- aqueous [Au(C3H3N2)2]⁻, linear, singlet, ligand bound by 2 ring N; ligand, in any protonation state: imidazole: B3LYP-D4/C-PCM with no outer waters zero-point energy 317.0 kJ mol⁻¹, Au coordination number 2